First-principles data

- rhombohedral Al4 As1 In1 Sb4 (R3m), neutral Al antisite on the As site, pure-element reservoirs, 70-atom supercell: DFT (PBEsol) (remark: doubtful) energy of formation 2.4 eV
- trigonal F6 K1 Mn1 V1(112̄0) (P312), 10.9 Å thick film: r2SCAN meta-GGA magnetic moment per atom 0.8 Bohr magnetons per atom
- rhombohedral Ag2 Cu3(101̄1) (R3̄m), 7.0 Å thick film: vdW-DF-cx electron work function 4.3 eV
- trigonal Cl2 I1 K3 (P3̄m1): r2SCAN+D3(BJ) formation enthalpy -2.2 eV/atom
- rhombohedral Co4 Ir3 Rh1(112̄0) (R3m), 4.0 Å thick film: r2SCAN meta-GGA (remark: doubtful) near-Fermi-level density of states (DOS, window half-width ≈ 0.2 eV) 0.959 states/eV per atom, spin polarization near the Fermi level -27.64 %, maximum atom-resolved spin moment 2.134 μ_B
- Ti6Sn2O (Fm-3m), (111) surface, 19.1 Å film: DFT (PBEsol) computed E_g 0.0 eV
- orthorhombic Co1 Cu1 Ni1 Ti1 (Pmmm), Au-on-Ni substitution, 1/8 substitution: r2SCAN meta-GGA ΔE_sub 0.9 eV
- monoclinic Hf2 Mg3 N6 Ti1(1 0 0) (C2/m), 13.2 Å thick film: r2SCAN+D3(BJ)+SOC (remark: doubtful: it includes the strain energy of another functional's geometry) γ_surf 1.6 J/m²
- monoclinic Al1 Ge1 La1 O5 (C2/c), neutral vacant Al site, pure-element reservoirs, 48-atom supercell: MACE-MPA-0+D3(BJ) (machine-learned potential) energy of formation 10.9 eV
- orthorhombic Ga3 La2 Pd1 Pt4 (C222), Zn-on-Ga substitution (8-fold site), 1/9 substitution: HSE06 hybrid DFT near-Fermi-level density of states (DOS, window half-width ≈ 0.4 eV) 0.358 states/eV per atom
- TiAu9 (C2/m), (010) surface, 8.0 Å film: HSE06 hybrid DFT near-Fermi-level density of states (DOS, window half-width ≈ 0.2 eV) 0.427 states/eV per atom
- cubic Br6 Fr2 W1(1 1 1) (Fm3̄m), 18.5 Å thick film: DFT (PBEsol) near-Fermi-level density of states (DOS, window half-width ≈ 0.2 eV) 1.333 states/eV per atom
- rhombohedral S2 Sb2 Te1 (R3̄m), sheet, 2-layer-thick film: rMS-RPBEl computed E_g 1.1 eV
- triclinic As2 Mg1 Pd4 (P1): DFT (PBEsol) near-Fermi-level density of states (DOS, window half-width ≈ 0.4 eV) 0.402 states/eV per atom
- MgScPd4Sn2 (R-3m), (11-20) surface, 4.6 Å film: r2SCAN meta-GGA γ_surf 1.0 J/m²
- hexagonal Ge1 Hf2 Mn3(101̄0) (P6₃/mmc), 4.3 Å thick film: r2SCAN meta-GGA (remark: doubtful: the cell isn't fully relaxed) near-Fermi-level density of states (DOS, window half-width ≈ 0.2 eV) 0.874 states/eV per atom, spin polarization near the Fermi level -21.56 %, maximum atom-resolved spin moment 4.066 μ_B